Crystal; Space group; System; Theory; Remark; Si-29 contact hyperfine constant [MHz]; Axial component b of the ²⁹Si hyperfine tensor (A∥ = a + 2b) [MHz]
diamond cubic Si; Fd3̄m, cubic; Pt_Si-Fᵢ associate, charge 0, spin 1/2, about Cs symmetry, nucleus: Si with 4 Si at 2.36 Å, 5.93 Å from the atom with the most spin, mean of 2 alike; PBEsol on HSE06 geometries; "not a gapped ground state in this method; sensitive to the k-mesh; the isotropic part lacks core polarization"; -23.1; -3.12
4H-SiC; -; Co_Si, 4H polytype, charge -2, spin 3/2, on the hexagonal site of Si, about C3v symmetry, nucleus: Si with 4 C at 1.82 to 1.91 Å, 3.07 Å from the atom with the most spin, mean of 6 alike; DD-PBE0 on HSE06 geometries; the isotropic part lacks core polarization; -3.06; -0.36
beta-Si₃N₄; -; Al_Si-Oᵢ associate, charge +1, spin 1, about C1 symmetry, nucleus: Si with 4 N at 1.71 to 1.77 Å, 1.77 Å from the atom with the most spin; r2SCAN on HSE06 geometries; the isotropic part lacks core polarization; 10.4; -0.02
α-quartz SiO2; P3221; Cr on Si's site, charge +1, spin 1/2, about C2 symmetry, nucleus: Si with 4 O at 1.59 to 1.69 Å, 3.15 Å from the atom with the most spin, mean of 2 alike; hybrid DFT (HSE06); the isotropic part lacks core polarization; -11.3; -1.15